{"compound": "SiCl3Br", "space_group": "Pmn21, orthorhombic", "method": "MACE-MPA-0+D3(BJ) (machine-learned potential)", "lowest ω_opt(Γ) (< 0 if imaginary) [1/cm]": 12.85}
{"compound": "CaLa2Cu intermetallic", "space_group": "P4mm, tetragonal", "method": "DFT (PBEsol)", "lowest ω_opt(Γ) (< 0 if imaginary) [1/cm]": 52.96}